* Ru (P6₃/mmc, #194), cleavage through a sheet of Cd on Ru sites in the (0001) plane, Γ_Cd = 3.95 nm⁻² (1 per 4 primitive 2D cells), cell charge q = 0, cleaved between atomic planes spaced by 2.13 Å: r²SCAN (remark: r2SCAN probably overstates the clean faces' magnetism) largest atomic magnetic moment (at a rigid opening of 0.45 Å) 0.49 μB, largest atomic magnetic moment (at a rigid opening of 0.54 Å) 0.51 μB, largest atomic magnetic moment (at a rigid opening of 0.65 Å) 0.52 μB, largest atomic magnetic moment (at a rigid opening of 0.9 Å) 0.54 μB, largest atomic magnetic moment (at a rigid opening of 1.4 Å) 0.58 μB, largest atomic magnetic moment (at a rigid opening of 2.2 Å) 0.61 μB
* a-GaZnO (Ga:Zn = 2:1), Ga atom (bonded to 5 O; to 4 O without the defect; 3.75 Å from the defect) at an O vacancy (charge +2; the missing O was bonded to 2 Ga and 1 Zn; nearest metals Ga at 1.9 Å, Ga at 2.2 Å, Zn at 2.5 Å, Ga at 3.4 Å and Ga at 3.5 Å): LAK on r2SCAN geometries (remark: such values missed their lab check; a learned potential made the glass) quadrupole coupling C_Q of ⁷¹Ga -8.9 MHz
* HF-modified AlN(0001) (8.0 HF adsorbed per nm², top Al initially 75% OH-capped and 25% H₂O-capped), removal of one surface atom as NH3(g), 1.00 nm² supercell: rev-vdW-DF2//r2SCAN+rVV10 (remark: not checked against measurements; a rebuilt layer, which a real surface needn't reach; an upper bound; the polar slab has an unscreened field; the starting surface has a lower form) removal energy (at the easiest site found, with any ligands taken from the surface) 1.93 eV
* Ruddlesden-Popper Sr₅Ti₄O₁₃ supercell of 2 formula units with 2 Al for Ti and 1 O vacancy, energetically preferred among sampled configurations, mechanically free, C2 structure: PBEsol (remark: not checked against measurements) calculated band gap 1.4 eV
* amorphous In-Ga oxide (In:Ga = 1:5), Ga atom (bonded to 4 O; 3.37 Å from the defect) at an O vacancy holding two H (charge 0; as two H on metals; the missing O was bonded to 1 In and 2 Ga; nearest metals Ga at 1.6 Å, Ga at 2.1 Å, In at 2.4 Å, Ga at 3.2 Å and Ga at 3.6 Å): LAK on r2SCAN geometries (remark: such values missed their lab check; a learned potential made the glass) quadrupole coupling C_Q of ⁷¹Ga -14.9 MHz
* amorphous In-Zn oxide (In:Zn = 1:5), O atom (neighbours Zn at 1.97 Å (which has 3 O), Zn at 1.97 Å (4 O), In at 2.21 Å (6 O), Zn at 2.23 Å (5 O); 3.24 Å from the defect) at an O vacancy with one H 2.1 Å away (charge 0; as H on metal; the missing O was bonded to 4 Zn; the metals nearest to the vacant site are Zn at 1.9 Å, Zn at 2.0 Å, Zn at 2.1 Å, Zn at 2.4 Å and Zn at 2.7 Å): HSE06 on r2SCAN geometries (remark: not checked against measurements; a learned potential made the glass; it may ionize in a larger cell; this form is never the stable one in HSE06) isotropic ¹⁷O hyperfine coupling -36.8 MHz, principal ¹⁷O hyperfine value (smallest in size) -30.6 MHz, principal ¹⁷O hyperfine value (middle in size) -30.9 MHz, principal ¹⁷O hyperfine value (largest in size) -48.9 MHz
* amorphous In-Ga-Zn oxide (In:Ga:Zn = 1:3:6), O atom (bonded to 1 In, 1 Ga and 1 Zn; 3.93 Å from the defect) at interstitial H (charge -1; as H on metal; nearest metals In at 1.8 Å, Zn at 1.9 Å, Zn at 2.5 Å, Zn at 3.0 Å and Zn at 3.0 Å): HSE06 on r2SCAN geometries (remark: such values missed their lab check; a learned potential made the glass; usually not the lowest form at this charge) quadrupole coupling C_Q of ¹⁷O 3.89 MHz
* non-crystalline Al₂O₃ layer over a non-crystalline InGaZnO₄ underlayer, added S atom (bonded to 2 Al at 2.21 to 2.43 Å and 2 In at 2.46 to 2.47 Å; 0.3 Å into the amorphous Al2O3 from the interface) at an O vacancy with added S (charge 0; 0.3 Å into the amorphous Al2O3 from the interface) in a stack: HSE06 ΔSCF (remark: atoms' shifts narrowly missed their lab check; one small model of the interface; includes a wider rearrangement of the stack) core-level S 2p3/2 binding energy (on a scale that puts the mean O 1s line of the amorphous Al2O3 at 531 eV, calibrated to one measured line of each element) 162.03 eV
* interstitial H in amorphous SnO2, 156-atom sample no. 5, Fermi level at the conduction band minimum, against ½H2: r²SCAN (remark: a learned potential made the glass; not checked against measurements) formation energy at the most stable site (charge +1) -1.83 eV, formation energy at the most stable site (charge -1, counting only the hydride at -1) 1.02 eV
* the gas-phase insertion Ti(CH3)Cl3 + SiF2 → Ti(SiClF2)(CH3)Cl2: ωB97X-D3(BJ) Hirshfeld charge on the Ti in the product 0.40 e, Hirshfeld charge on the Si in the product 0.36 e
* isolated V adatom on Cu(111): r2SCAN+rVV10 (remark: this method missed its lab check on barriers) hopping diffusion barrier in the easiest direction 0.037 eV
* beta-Ga₂O₃ (C2/m, #12), rhodium substitutional on gallium (Rh_Ga), 6-fold O-coordinated Ga site, mean distance 2.00 Å, total magnetic moment 2 μB for q = +2 and 1 μB for q = +1: HSE06 (remark: such values missed their lab check) emission width at 0 K (electron capture at charge +2) 0.48 eV